DFT (PBEsol) gives Rb<sub>2</sub>TiCl<sub>4</sub>Br<sub>2</sub> in I4/mmm, No. 139 a bulk modulus B of 13 GPa. hybrid DFT (HSE06) gives a (110) slab of Ni-Au-Zn compound NiAu<sub>4</sub>Zn<sub>3</sub> in P4/mmm, No. 123 (4.4-Å-thick slab) (remark: doubtful) an electronic DOS in a window of about ±0.2 eV centered on the Fermi energy of 0.336 states/eV per atom.